Calculated properties

With r2SCAN+rVV10, we obtain for weissbergite (TlSbS2) (P-1, No. 2) a bulk modulus of 26 GPa.
Calculations on intermetallic RhIr3 (I4/mmm, No. 139) with DFT (r2SCAN) yield an energy of formation of -0.02 eV/atom.
With r2SCAN+rVV10 shifted to the HSE06 gap, we obtain for C8H14O5 (P21) a refractive index at 589 nm (along b) of 1.59, a refractive index at 589 nm (nearly perpendicular to the ab plane) of 1.59 and a refractive index at 589 nm (at 8° from a) of 1.60.
With DFT (r2SCAN), we obtain for Zr8Pd3Ag (P4/mmm) a resistivity times mean free path along worst axis of 28.6 ×10⁻¹⁶ Ω m².